With DFT-r2SCAN, we obtain for PdCu<sub>5</sub>Al<sub>2</sub> (space group Pbam) a CIE 1976 a* coordinate of 8.
With DFT-r2SCAN, we obtain for Ta<sub>6</sub>Nb<sub>5</sub> (space group C2/m) a b* of -4 and a chroma (C*<sub>ab</sub>) of 5.
Calculations on La<sub>3</sub>TiBi<sub>5</sub> (space group P6<sub>3</sub>/mcm) with r2SCAN+rVV10 yield a chroma (C*<sub>ab</sub>) of 4.
Calculations on Fe<sub>6</sub>AlSn (space group P4/mmm) with DFT-r2SCAN yield a b* of 4.
Calculations on cubic Laves phase PuRh<sub>2</sub> with DFT-r2SCAN yield a lightness (L*) of 83, a CIE 1976 a* coordinate of 1, a b* of 5 and a chroma (C*<sub>ab</sub>) of 5.
With DFT-r2SCAN, we obtain for Ni<sub>3</sub>Pt<sub>2</sub> (space group R-3m) a lightness (L*) of 88, a CIE 1976 a* coordinate of 0.00, a b* of 3 and a chroma (C*<sub>ab</sub>) of 3.
Calculations on CeMgPt (space group P-62m) with DFT-r2SCAN yield a CIE 1976 a* coordinate of 1.
With DFT-r2SCAN, we obtain for DyHg<sub>3</sub> (space group P6<sub>3</sub>/mmc) a CIE 1976 a* coordinate of 4 and a chroma (C*<sub>ab</sub>) of 7.
With DFT-r2SCAN, we obtain for CeAuCd (space group P-62m) a CIE 1976 a* coordinate of 4 and a chroma (C*<sub>ab</sub>) of 4.
With DFT-r2SCAN, we obtain for Fe<sub>2</sub>AlSi (space group P4/mmm) a CIE 1976 a* coordinate of -3.
Calculations on Zr<sub>6</sub>Ni<sub>16</sub>Si<sub>7</sub> G-phase with DFT-r2SCAN yield a CIE 1976 a* coordinate of -1.
Calculations on inverse Heusler Fe<sub>2</sub>NiSi with DFT-r2SCAN yield a CIE 1976 a* coordinate of 2 and a b* of 4.
Calculations on Ag<sub>2</sub>Te<sub>2</sub>S (space group C2/m) with r2SCAN+rVV10 yield a b* of -4.
With DFT-r2SCAN, we obtain for ZrCoRuSn (space group F-43m) a CIE 1976 a* coordinate of -6 and a chroma (C*<sub>ab</sub>) of 6.
Calculations on Ni<sub>5</sub>SbP (space group P4/mmm) with DFT-r2SCAN yield a chroma (C*<sub>ab</sub>) of 6.
Calculations on tetragonal HoNi2Ge2 (space group I4/mmm) with DFT-r2SCAN yield a CIE 1976 a* coordinate of 2.
With r2SCAN+rVV10, we obtain for CePuPBr<sub>2</sub> (space group P3m1) a lightness (L*) of 50, a CIE 1976 a* coordinate of 1, a b* of -7 and a chroma (C*<sub>ab</sub>) of 7.
Calculations on NdPdZn (space group P-62m) with DFT-r2SCAN yield a chroma (C*<sub>ab</sub>) of 8.
Calculations on Sr5In3 (space group I4/mcm) with DFT-r2SCAN yield a lightness (L*) of 83, a CIE 1976 a* coordinate of -9, a b* of 12 and a chroma (C*<sub>ab</sub>) of 15.
Calculations on Ir<sub>2</sub>Ge<sub>3</sub> (space group R-3c) with DFT-r2SCAN yield a chroma (C*<sub>ab</sub>) of 0.00.
Calculations on Pd<sub>6</sub>PtIn (space group C2/m) with DFT-r2SCAN yield a chroma (C*<sub>ab</sub>) of 5.